* intermetallic NiRh3Ga (#63): r2SCAN formation energy from the elements -0.3 eV atom⁻¹
* C3H2KN5O5 (P21/c): r2SCAN+rVV10 formation energy from the elements -0.4 eV atom⁻¹
* AgPO3 (silver metaphosphate) (#14): r2SCAN nearest-neighbour bond length d(P–O) 1.49 Å, nearest-neighbour bond length d(Ag–O) 2.24 Å
* FrSbF6 (#148): r2SCAN m_e* in the ab plane 0.74 m0, m_e*[001] 0.84 m0
* Fr2NbOF5 (I4mm): HSE06 theoretical bandgap 6.3 eV
* ScPtIn (Pnma): r2SCAN mean Bader atomic volume of scandium 11.6 Å³, mean Bader atomic volume of platinum 27.9 Å³, mean Bader atomic volume of indium 19.7 Å³
* thallium palladium oxide (TlPd3O4) (#225): r2SCAN energy separation between the two highest valence bands 0.00 eV
* Cr4RhIr7 (P-1), 193Ir Mössbauer spectrum: r2SCAN average isomer shift relative to Ir metal 0.73 mm/s